Simulation summary

formula  space group  system  method  remark  result
bare Ni(111)  -  ordered monolayer of the amine C18H39N (R-NH2 → RNH2*, R = octadecyl), 5.5 molecules per nm², 2 per cell  rev-vdW-DF2  this kind of calculation missed its lab check; such tilts were far too large  mean tilt of the tails from the surface normal 21.5 degrees
bare Pt(111) surface  -  ordered monolayer of the carboxylic acid C8H8O2 (R-COOH → RCOO* + ½ H2, R = benzyl)  rev-vdW-DF2  this kind of calculation missed its lab check  packing density with the lowest energy per molecule (out of 3.75, 4.28 and 5) 3.75 molecules/nm²
sphalerite (zinc sulfide)  -  S-on-Zn antisite (S_Zn), μ_tot(q = 0) = 0 μB, μ_tot(q = -1) = 1 μB  r²SCAN  a lower electronic state was found; the carrier changes its orbital on the way; one vibration describes it poorly; other motions may carry the capture; such barriers missed their lab check, and real ones can be far lower  Marcus capture barrier (hole capture at charge -1) 0.05 eV
Ge dangling bond backed by two Ge atoms and one Si atom near the interface of SiO2 on Si0.25Ge0.75(001) at its own lattice constant  -  0.5 Å into the Si0.25Ge0.75 from interface 2, total charge 0, reaction: Ge• + H2 → Ge-H + H  r²SCAN  one path at one site in one model; the same calculation in HSE06 missed its lab check  reaction energy from separated reactants to separated products 1.47 eV
amorphous indium-zinc oxide (2:1 In:Zn)  -  O atom (neighbours Zn at 1.95 Å (which has 5 O), In at 2.10 Å (6 O), In at 2.20 Å (5 O), In at 2.36 Å (6 O); 2.47 Å from the defect) at interstitial H (charge -1; as H on metal; nearest metals Zn at 2.0 Å, In at 2.0 Å, Zn at 2.0 Å, Zn at 2.3 Å and Zn at 3.1 Å)  HSE06 ΔSCF on r2SCAN geometries  not checked against measurements; a learned potential made the glass; it may ionize in a larger cell; usually not the lowest form at this charge; without the cell's charged background, about 0.2 eV higher per unit of positive charge  core-level O 1s binding-energy shift (relative to its element's mean in the defect-free film) -0.53 eV
amorphous Ga2O3  -  O atom (of a hydroxyl; neighbours Ga at 1.90 Å (which has 5 O), Ga at 2.10 Å (6 O); H at 0.973 Å; 0.97 Å from the defect) at interstitial H (charge +1; as a hydroxyl; nearest metals Ga at 2.3 Å, Ga at 2.6 Å, Ga at 2.7 Å, Ga at 2.7 Å and Ga at 2.9 Å)  LAK ΔSCF on r2SCAN geometries  a learned potential made the glass; without the cell's charged background, about 0.2 eV higher per unit of positive charge  core-level O 1s binding-energy shift (relative to its element's mean in the defect-free film) 1.45 eV
alpha-alumina  R-3c  substitutional Cl impurity at the O site adjacent to a substitutional La impurity at the Al site (Cl_O–La_Al), charge 0, spin 1/2, about C1 symmetry, nucleus: La with 8 O at 2.16 to 2.81 Å and 1 Cl at 2.61 Å, part of the defect and with the most spin  DD-PBE0 on HSE06 geometries  this charge is never the stable one  net spin on the atom (in its Voronoi cell) 0.310 electrons
β-phase Si3N4 (0001) surface with areal densities of 6.0 NH2/nm² and 6.0 NH/nm²  -  band of the antisymmetric Si-N stretch of N bonded to Hf and three Si (mixed with the skeletal bend at Si bonded to four N; the higher in wavenumber of 2 such; 4 modes per cell) at the reacting site after the step N-Hf(NH2)(NMe2)2* + NH3 → N-Hf(NH2)2(NMe2)* + HNMe2 (earlier: Hf(NMe2)4 binds at N-H and loses NMe2 as HNMe2, then NH3 replaces the grafted group's NMe2 with NH2, releasing HNMe2), supercell cross-section 1.5 nm²  r2SCAN+rVV10  such values missed their lab check in r2SCAN+rVV10; the product may have lower forms  harmonic wavenumber of the band's lowest mode 927 cm-1; harmonic wavenumber of the band's highest mode 959 cm-1; harmonic wavenumber (as seen by a field normal to the surface) 953 cm-1; harmonic wavenumber (as seen by a field parallel to the surface) 948 cm-1